DFT results

r²SCAN+rVV10 gives a-SiN (atomic ratio Si:N = 67:33, mass density 2.591 g cm⁻³) (remark: a learned potential made the glass) an elastic modulus (E) of 166.564 GPa, an average coordination number of 3.650, a bond length averaged over all bonds of 2.035 Å, an energy of formation ΔE_f of -0.461 eV atom⁻¹ and a mean normal stress (positive in compression) of -2.045 GPa.
r²SCAN+rVV10 gives amorphous silicon magnesium oxide (Mg/(Si+Mg) = 0.43) (remark: a learned potential made the glass; this method failed its lab check; its conductivities tend to be low) a κ_AF at 100 K of 0.496 W/m·K, a κ_AF at 150 K of 0.715 W/m·K, a κ_AF at 200 K of 0.865 W/m·K, a κ_AF at 250 K of 0.969 W/m·K, a κ_AF at 400 K of 1.14 W/m·K and a κ_AF at 500 K of 1.20 W/m·K.
r2SCAN meta-GGA predicts that a-SiBON (39.4 at.% Si, 2.1 at.% B, 11.7 at.% O and 46.8 at.% N) (remark: a learned potential made the glass) has a static k value of 7.938.
r²SCAN+rVV10 gives amorphous Al62P25Na13 oxide (remark: a learned potential made the glass; this method failed its lab check; its conductivities tend to be low) a κ_AF at 100 K of 0.451 W/m·K, a κ_AF at 150 K of 0.642 W/m·K, a κ_AF at 200 K of 0.779 W/m·K, a κ_AF at 250 K of 0.878 W/m·K, a κ_AF at 400 K of 1.04 W/m·K and a κ_AF at 500 K of 1.10 W/m·K.
r2SCAN meta-GGA gives a-SiLaON (32 at.% Si, 4.4 at.% La, 49.6 at.% O and 14 at.% N) (remark: a learned potential made the glass) a per-atom formation energy of -2.520 eV atom⁻¹.
r2SCAN meta-GGA gives amorphous Zn52Ga29W19 oxide (remark: a learned potential made the glass) a static k value of 12.855.
r2SCAN meta-GGA gives Co-Hf-P-Fe metallic glass (18 at.% Hf, 14 at.% P and 12 at.% Fe, balance Co) (remark: a learned potential made the glass; this method failed its lab check) a vibrational thermal conductivity at 300 K of 0.61 W/m·K.
r²SCAN+rVV10 predicts that a-SiSe (atomic ratio Si:Se = 50:50) (remark: a learned potential made the glass) has a harmonic heat capacity at 100 K of 0.234 J/g·K, a harmonic heat capacity at 150 K of 0.305 J/g·K, a harmonic heat capacity at 200 K of 0.353 J/g·K, a harmonic heat capacity at 250 K of 0.384 J/g·K, a harmonic heat capacity at 300 K of 0.405 J/g·K and a harmonic heat capacity at 400 K of 0.429 J/g·K.
r²SCAN+rVV10 gives amorphous aluminum silicon hafnium oxide (Si/(Al+Si+Hf) = 0.33, Hf/(Al+Si+Hf) = 0.2) (remark: a learned potential made the glass) a density (d) of 4.291 g/cc, an elastic modulus (E) of 111.447 GPa, an avg. CN of cations of 4.667, a bond length averaged over all bonds of 1.835 Å and an energy of formation ΔE_f of -3.201 eV atom⁻¹.
r²SCAN+rVV10 gives a-Sb-S-Ga-Ge (30 at.% S, 13 at.% Ga and 7 at.% Ge, balance Sb) (remark: a learned potential made the glass; the alloy has partly unmixed) a harmonic heat capacity at 500 K of 0.288 J/g·K and a harmonic heat capacity at 600 K of 0.290 J/g·K.
r²SCAN+rVV10 gives amorphous hafnium silicon aluminum yttrium oxide (Si/(Hf+Si+Al+Y) = 0.25, Al/(Hf+Si+Al+Y) = 0.22, Y/(Hf+Si+Al+Y) = 0.22) (remark: a learned potential made the glass; this method failed its lab check; its conductivities tend to be low) a κ_AF at 300 K of 0.783 W/m·K and a thermal diffusivity α at 300 K of 0.336 mm²/s.
r2SCAN meta-GGA predicts that Mo-Ti-Nb metallic glass (16 at.% Ti and 12 at.% Nb, balance Mo) (remark: a learned potential made the glass; some cells are partly ordered; this method failed its lab check) has a total thermal conductivity at 300 K of 7.42 W/m·K, a thermal conductivity (electronic, 300 K) of 6.64 W/m·K and a vibrational thermal conductivity at 300 K of 0.78 W/m·K.